Simulation summary

CoNiB2 (No. 12) | HSE06 hybrid DFT | density of electronic states g(E) within roughly 0.4 eV on either side of the Fermi level: 0.256 states/eV per atom
Fe3Sn2Ge (No. 191), In-for-Ge substitution (In_Ge), on 1 of 6 sublattice sites | r2SCAN meta-GGA (remark: not the ground state) | density of electronic states g(E) within roughly 0.4 eV on either side of the Fermi level: 0.520 states/eV per atom | spin polarisation in the vicinity of the Fermi level: -11.74 % | largest single-site spin moment (m_max): 2.574 μ_B
V2Pd (No. 227) | r2SCAN meta-GGA (remark: doubtful: the average over energy may be far from the value at the Fermi level itself, and can even change the other way) | density of electronic states g(E) within roughly 0.4 eV on either side of the Fermi level: 0.900 states/eV per atom
TaNi2Ge3 (P4/mmm) | r2SCAN meta-GGA | density of electronic states g(E) within roughly 0.4 eV on either side of the Fermi level: 0.586 states/eV per atom
Ta7PbW8 (No. 38), middle dopant pair | r2SCAN+SOC | density of electronic states g(E) within roughly 0.4 eV on either side of the Fermi level: 0.663 states/eV per atom
CrNbCN (No. 123), P-for-N substitution (P_N), on 1 of 8 sublattice sites | r2SCAN+rVV10 | density of electronic states g(E) within roughly 0.4 eV on either side of the Fermi level: 0.353 states/eV per atom | M_tot per cell: 0.000 μ_B | largest single-site spin moment (m_max): 2.622 μ_B
Sc3ZnGa2 (No. 123) | HSE06 hybrid DFT | density of electronic states g(E) within roughly 0.4 eV on either side of the Fermi level: 0.401 states/eV per atom
Zr2Nb2C3 (R-3m) | DFT (PBEsol) | density of electronic states g(E) within roughly 0.4 eV on either side of the Fermi level: 0.522 states/eV per atom
MgAgPdAl2 (P-1) | rSCAN | density of electronic states g(E) within roughly 0.4 eV on either side of the Fermi level: 0.253 states/eV per atom
Ca2AgAl7 (P-4m2), Cd substituting for Ag, 1 in 4 | DFT (PBEsol) | density of electronic states g(E) within roughly 0.4 eV on either side of the Fermi level: 0.258 states/eV per atom
HfTaVC2 (No. 160) | HSE12 | density of electronic states g(E) within roughly 0.4 eV on either side of the Fermi level: 0.331 states/eV per atom
TlCuF3 (No. 140), neutral F-site vacancy (V_F) (2-fold site), supercell size: 30 atoms | HSE06 hybrid DFT | density of electronic states g(E) within roughly 0.4 eV on either side of the Fermi level: 0.197 states/eV per atom
WMoAl2 (No. 99), neutral Mo-site vacancy (V_Mo), supercell size: 32 atoms | r2SCAN meta-GGA | density of electronic states g(E) within roughly 0.4 eV on either side of the Fermi level: 0.456 states/eV per atom
NbIrNi4 (No. 216), neutral Nb-site vacancy (V_Nb), supercell size: 24 atoms | HISS | density of electronic states g(E) within roughly 0.4 eV on either side of the Fermi level: 0.469 states/eV per atom | spin polarisation in the vicinity of the Fermi level: -16.98 % | M_tot per cell: 12.14 μ_B | largest single-site spin moment (m_max): 0.819 μ_B
YPdZn (No. 189) | r2SCAN meta-GGA | density of electronic states g(E) within roughly 0.4 eV on either side of the Fermi level: 0.627 states/eV per atom
Fe3Pt5 (No. 10), Ni-for-Fe substitution (Ni_Fe) (next to 2 Fe and 10 Pt), on 1 of 12 sublattice sites | DFT (PBEsol) | density of electronic states g(E) within roughly 0.4 eV on either side of the Fermi level: 0.928 states/eV per atom | spin polarisation in the vicinity of the Fermi level: 2.95 % | M_tot per cell: 2.442 μ_B | largest single-site spin moment (m_max): 3.141 μ_B
Sc6MnAs2 (P-62m), neutral O interstitial, 27-atom cell | DFT (PBEsol) | density of electronic states g(E) within roughly 0.4 eV on either side of the Fermi level: 0.797 states/eV per atom
Ru2Al3 (No. 139), Au-for-Al substitution (Au_Al) (next to 6 Al and 8 Ru), on 1 of 15 sublattice sites | r2SCAN+SOC | density of electronic states g(E) within roughly 0.4 eV on either side of the Fermi level: 0.264 states/eV per atom
AlB2-type TiB2 (No. 191), Cl-for-B substitution (Cl_B), on 1 of 16 sublattice sites | DFT (PBEsol) | density of electronic states g(E) within roughly 0.4 eV on either side of the Fermi level: 0.338 states/eV per atom
BaLaMn2S5 (No. 123), neutral antisite S on the Mn sublattice (S_Mn), supercell size: 36 atoms | DFT (PBEsol) (remark: not the ground state) | density of electronic states g(E) within roughly 0.4 eV on either side of the Fermi level: 0.252 states/eV per atom | spin polarisation in the vicinity of the Fermi level: 38.65 % | M_tot per cell: 26.9 μ_B | largest single-site spin moment (m_max): 3.579 μ_B
CoIn8 (No. 157), Mg-for-In substitution (Mg_In) (next to 9 In), on 1 of 24 sublattice sites | r2SCAN+rVV10+SOC | density of electronic states g(E) within roughly 0.4 eV on either side of the Fermi level: 0.489 states/eV per atom
Ba4SrSn3O12 (Im-3m), neutral Ba interstitial, 40-atom cell | r2SCAN meta-GGA | density of electronic states g(E) within roughly 0.4 eV on either side of the Fermi level: 0.573 states/eV per atom
L12 NbRu3, Mn-for-Nb substitution (Mn_Nb), on 1 of 8 sublattice sites | HSE06 hybrid DFT (remark: doubtful: the cells may be in different spin or electronic states, so their differences needn't come from the stated change) | density of electronic states g(E) within roughly 0.4 eV on either side of the Fermi level: 0.771 states/eV per atom
Ca2TaPt3Ge4 (C222), Sb substituting for Ge (site 3 of 3), 1 in 12 | optB88-vdW | density of electronic states g(E) within roughly 0.4 eV on either side of the Fermi level: 0.435 states/eV per atom
TiPd2 (No. 139), W-for-Pd substitution (W_Pd), on 1 of 18 sublattice sites | DFT (PBEsol) | density of electronic states g(E) within roughly 0.4 eV on either side of the Fermi level: 0.737 states/eV per atom
Nb2W2S5Te3 (P3m1), neutral Te-on-S antisite (site 5 of 5), 36-atom cell | HISS | density of electronic states g(E) within roughly 0.4 eV on either side of the Fermi level: 0.345 states/eV per atom
ZrTi2Ni9 (No. 12) | r2SCAN+rVV10 | density of electronic states g(E) within roughly 0.4 eV on either side of the Fermi level: 0.301 states/eV per atom
SrRuFeGe2 (No. 119) | r2SCAN meta-GGA | density of electronic states g(E) within roughly 0.4 eV on either side of the Fermi level: 0.458 states/eV per atom | spin polarisation in the vicinity of the Fermi level: -15.00 % | largest single-site spin moment (m_max): 2.658 μ_B
La2Pd3InSn4 (No. 115), neutral In interstitial (In_i), supercell size: 30 atoms | r2SCAN+SOC | density of electronic states g(E) within roughly 0.4 eV on either side of the Fermi level: 0.397 states/eV per atom
CaYPd6 (No. 187), neutral Pd-site vacancy (V_Pd) (site 1 of 2), supercell size: 24 atoms | r2SCAN+SOC | density of electronic states g(E) within roughly 0.4 eV on either side of the Fermi level: 0.565 states/eV per atom
Sc2Ru12P7 (No. 174), S-for-P substitution (S_P) (7-fold site), on 1 of 14 sublattice sites | HSEsol | density of electronic states g(E) within roughly 0.4 eV on either side of the Fermi level: 0.268 states/eV per atom
In6GaBi (No. 123), Sn-for-In substitution (Sn_In) (next to 4 Ga and 8 In), on 1 of 24 sublattice sites | DFT-LDA | density of electronic states g(E) within roughly 0.4 eV on either side of the Fermi level: 0.458 states/eV per atom